- CaPt2Zn [C2/m], neutral H in an interstitial position, 36-atom cell, from the pure elements: HSE (remark: doubtful: it includes the strain energy of another functional's geometry) ΔE_f 0.1 eV
- RuRhAl12 [Amm2], neutral Rh vacancy defect, 56-atom cell: BEEF-vdW density of states within about 0.4 eV of the Fermi energy 0.339 states/eV per atom
- Hf5TaC2 [P3m1], neutral H in an interstitial position, 32-atom cell, from the pure elements: GGA-PBEsol ΔE_f -0.8 eV
- Mg2Cd2S3Te [R3m], (11-20) facet, 10.5 Å film: HSE calculated band gap E_g 2.4 eV
- SrCoAsO6 [P312], (11-20) surface, 9.7 Å film: GGA-PBEsol largest atomic spin magnetic moment 1.124 μB
- Si2CGe [Pmm2], neutral Si vacancy (site 5 of 6), 48-atom cell: GFN1-xTB (tight binding) density of states within about 0.4 eV of the Fermi energy 0.128 states/eV per atom
- In4PAs2Sb [P-4m2], Ge at the P position, 1 in 4: GGA-PBEsol ΔE_sub 1.0 eV
- famatinite-type Cu3AsSe4, Ta at the Cu position (site 2 of 2), 1 in 15: BLYP (remark: doubtful: it includes the strain energy of another functional's geometry) ΔE_sub -1.4 eV
- BaYB12 [P4/mmm], O substituting for B (site 1 of 3), 1 in 24: r²SCAN ΔE_sub -0.4 eV
- Ni5B3 [Fmmm], Fe at the Ni position (15-fold site), 1 in 20: GGA-PBEsol density of states within about 0.4 eV of the Fermi energy 0.525 states/eV per atom, spin polarization P close to the Fermi level -3.10 %, total spin moment m_s of the cell 0.867 μB, largest atomic spin magnetic moment 0.879 μB
- Hf4CuP [P4/mcc], (101) facet, 4.0 Å film: GGA-PBEsol work function Φ 3.8 eV
- In2Ga2PAs3 [P-4m2], Pb at the Ga position, 1 in 8: PBEsol+D3 (remark: doubtful: it includes the strain energy of another functional's geometry) ΔE_sub 1.4 eV
- MgZn6Ga2 [Immm]: HSE density of states within about 0.2 eV of the Fermi energy 0.275 states/eV per atom
- NbPtS2Se2 [Pm], two-dimensional crystal, 3 layers: GGA-PBEsol density of states within about 0.2 eV of the Fermi energy 0.532 states/eV per atom
- ordered In0.5Ga0.5P [Cm], (010) facet, 10.0 Å film: r²SCAN+SOC E_vac − E_CBM 4.1 eV
- MgCu2SnSe4 [Pmn21]: r²SCAN (remark: doubtful: the gap is so narrow that the bands may be inverted) conduction-band effective mass 0.08 mₑ
- Hf2Ge [I4/mcm]: WC (remark: doubtful) density of states within about 0.4 eV of the Fermi energy 0.423 states/eV per atom
- Ti4AuZnC2 [P-6m2], Al at the Zn position, 1 in 4: HSE density of states within about 0.4 eV of the Fermi energy 0.463 states/eV per atom
- V4ZnC2S [P-6m2], neutral C-on-S antisite, 32-atom cell, from the pure elements: BEEF-vdW ΔE_f 1.2 eV
- Li2TeF6 [P-31m], (11-20) surface, 10.1 Å film: HSEsol E_vac − E_CBM 2.7 eV
- HfZrNbS6, neutral Hf vacancy defect in a sheet, 36-atom cell: SG4 density of states within about 0.4 eV of the Fermi energy 0.065 states/eV per atom
- Cd2CuP2O8 [P-1], (001) surface, 19.5 Å film: LDA E_vac − E_CBM 5.7 eV
- FeTi2O5 [Cmcm], (001) surface, 5.0 Å film: r²SCAN largest atomic spin magnetic moment 3.504 μB
- ordered WS1.5Se0.5 [P21/m], two-dimensional crystal, 2 layers: LDA E_vac − E_CBM 3.9 eV
- InNbO3 [R-3], two-dimensional crystal, 1 layer: HSE calculated E_g^dir 3.375 eV
- SnGe2Te6 [C2/c], (110) facet, 8.7 Å film: HSE (remark: doubtful) work function Φ 5.4 eV
- U3Bi4 [I-43d]: LDA density of states within about 0.4 eV of the Fermi energy 3.024 states/eV per atom, spin polarization P close to the Fermi level 80.67 %, largest atomic spin magnetic moment 1.957 μB [experiment: ordered moment 1.96 μB (Th3P4 type, for U, U1-4 sites, net moment along [001])]
- Mo4CoGaS8 [F-43m]: GGA-PBEsol density of states within about 0.4 eV of the Fermi energy 0.497 states/eV per atom, spin polarization P close to the Fermi level -18.91 %, largest atomic spin magnetic moment 0.646 μB
- TaPd6Te [P4/mmm], neutral Pd-on-Te antisite, 32-atom cell, from the pure elements: MACE-MPA-0 (machine-learned potential) ΔE_f 0.2 eV
- tetragonal Pt3Al [P4/mbm], Hf at the Al position, 1 in 8: PET-OMat-S (machine-learned potential) ΔE_sub -1.5 eV
- BaSrSi [Pnma], (100) facet, 16.8 Å film: SG4 valence band maximum below the vacuum level 1.7 eV
- HfRu2Ge [Fm-3m], Al at the Ge position, 1 in 8: r²SCAN density of states within about 0.4 eV of the Fermi energy 0.223 states/eV per atom